- Ta(110) bonded to SrF₂(111): r²SCAN+rVV10 interfacial distance 2.30 Å
- BaF₂(111)/WSe₂(0001): r²SCAN+rVV10 with HSE06 band edges hole barrier from BaF₂ into WSe₂ -3.86 eV, electron barrier from WSe₂ into BaF₂ 3.56 eV
- ZnSnP₂(110)/SrF₂(110) interface: r²SCAN+rVV10 work of separation per unit area 0.748 J m-2, shortest interfacial contact distance 2.14 Å, interface dipole Δ 2.23 eV
- MnIr(101)/Rh(111) interface: r²SCAN+rVV10 work of separation per unit area 5.20 J m-2, shortest interfacial contact distance 2.65 Å, contact potential difference Φ(MnIr) − Φ(Rh) -0.237 eV
- CrGeTe₃(0001)/trigonal La₂O₃(0001): r²SCAN+rVV10 with HSE06 band edges hole barrier from CrGeTe₃ into La₂O₃ 1.15 eV, electron barrier from La₂O₃ into CrGeTe₃ -3.46 eV
- MnAl(101)/monoclinic Al₂O₃(100) interface, fit 2: r²SCAN+rVV10 shortest interfacial contact distance 2.20 Å, interface dipole Δ 0.960 eV
- Zr on AlP(001): r²SCAN with HSE06 band edges (remark: this method failed a lab check: a barrier's change between two contacts on one III–V crystal; this method failed a lab check: a barrier's change between two nitrides or other such compounds on Si or Ge) n-type barrier height 0.404 eV, p-type barrier height 1.85 eV
- MgI₂/CdPSe₃ heterobilayer: r²SCAN+rVV10 with HSE06 band edges electron barrier from CdPSe₃ into MgI₂ 1.35 eV
- La₂SnSe [I4₁/amd]: r²SCAN+rVV10 calculated E_gap 0.00 eV
- BiOF(001)/Si(110), fit 2: r²SCAN+rVV10 with HSE06 band edges hole barrier from BiOF into Si -3.40 eV, electron barrier from Si into BiOF -0.315 eV
- Hf₂Te [P6₃/mmc]: r2SCAN meta-GGA bulk elastic modulus 106 GPa
- SnSe(100) (Pnma)/Ge(111) interface: r²SCAN+rVV10 work of separation per unit area 0.849 J m-2, shortest interfacial contact distance 2.47 Å, interface dipole Δ -0.965 eV
- Ag(111) bonded to WO₃(010): r²SCAN+rVV10 with HSE06 band edges n-type barrier height 0.128 eV
- rhombohedral LaAlO₃(01-12)/Cu₂ZnSnS₄(001) interface, fit 3: r²SCAN+rVV10 shortest interfacial contact distance 1.90 Å
- TaSb₂(20-1)/PbClF(001) interface: r²SCAN+rVV10 (remark: this method failed a lab check: work of separation) work of separation per unit area 0.260 J m-2
- In0.625Ga0.375P/In0.4375Al0.5625P on GaAs(001): HSE06 + spin-orbit coupling electron barrier from In₀.₆₂₅Ga₀.₃₇₅P into In₀.₄₃₇₅Al₀.₅₆₂₅P 0.0696 eV, hole barrier from In₀.₆₂₅Ga₀.₃₇₅P into In₀.₄₃₇₅Al₀.₅₆₂₅P 0.362 eV, calculated band gap of In₀.₆₂₅Ga₀.₃₇₅P 1.75 eV, calculated band gap of In₀.₄₃₇₅Al₀.₅₆₂₅P 2.18 eV
- Pd(100)/ThOS(001) interface: r²SCAN+rVV10 (remark: this method failed a lab check: work of separation) work of separation per unit area 2.28 J m-2
- ZrGe2 on Si(001): r²SCAN with HSE06 band edges n-type barrier height 0.372 eV, p-type barrier height 0.747 eV
- BiAlO₃(11-20)/Sb₂S₃(100) interface: r²SCAN+rVV10 work of separation per unit area 0.738 J m-2, shortest interfacial contact distance 2.01 Å, interface dipole Δ 0.0864 eV
- CsS(011)/ZrS₂(0001): r²SCAN+rVV10 with HSE06 band edges hole barrier from CsS into ZrS₂ 0.969 eV, electron barrier from ZrS₂ into CsS 2.00 eV
- Sc–Ge(100) interface: r²SCAN with HSE06 band edges n-type barrier height 0.0422 eV, p-type barrier height 0.610 eV
- LiH(100)/Ge(100), fit 2: r²SCAN+rVV10 with HSE06 band edges hole barrier from LiH into Ge -1.77 eV, electron barrier from Ge into LiH 1.52 eV
- Au–CdS(000-1) interface: r2SCAN meta-GGA areal energy density of the interface 0.537 J m-2
- PrMg(110)/SrUO₄(11-20) interface: r²SCAN+rVV10 shortest interfacial contact distance 1.99 Å, interface dipole Δ 0.631 eV
- SrIn₂P₂(10-10)/Ca₂PI(10-14) interface: r²SCAN+rVV10 work of separation per unit area 0.611 J m-2, shortest interfacial contact distance 2.57 Å, interface dipole Δ 0.890 eV
- Pnma SrGd2O4(001) on Pmc21 ScAlN2(110) [wurtzite (10-10)], fit 2: r²SCAN+rVV10 with HSE06 band edges (remark: 4f levels left out) hole barrier from SrGd₂O₄ into ScAlN₂ -0.823 eV, electron barrier from ScAlN₂ into SrGd₂O₄ 0.0549 eV
- In0.8125Al0.1875As/AlAs0.375Sb0.625 on InP(001): HSE06 + spin-orbit coupling electron barrier from In₀.₈₁₂₅Al₀.₁₈₇₅As into AlAs₀.₃₇₅Sb₀.₆₂₅ 0.825 eV, hole barrier from In₀.₈₁₂₅Al₀.₁₈₇₅As into AlAs₀.₃₇₅Sb₀.₆₂₅ -0.163 eV, calculated band gap of In₀.₈₁₂₅Al₀.₁₈₇₅As 0.751 eV, calculated band gap of AlAs₀.₃₇₅Sb₀.₆₂₅ 1.41 eV
- GaN with an a-P₀.₈La₀.₂O₂.₃ overlayer: r²SCAN with hybrid band edges (remark: a learned potential made the glass; this method failed a lab check: barrier for electrons) conduction band discontinuity (barrier for electrons) 4.56 eV
- LaOF(100)/VFeSb(110) interface: r²SCAN+rVV10 work of separation per unit area 1.72 J m-2, shortest interfacial contact distance 1.84 Å, interface dipole Δ -2.46 eV
- InGaSb₂(100) [zincblende (110)]/PbTe(110) interface, fit 3: r²SCAN+rVV10 work of separation per unit area 0.823 J m-2, shortest interfacial contact distance 2.89 Å, interface dipole Δ 0.271 eV
- Cu₂CdGeSe₄(103)/CuInSe₂(103): r²SCAN+rVV10 with HSE06 band edges hole barrier from Cu₂CdGeSe₄ into CuInSe₂ 0.0356 eV, electron barrier from CuInSe₂ into Cu₂CdGeSe₄ 0.122 eV
- tetragonal sodium niobate(102) slab [P4/mbm]: r2SCAN meta-GGA surface energy 1.01 J m-2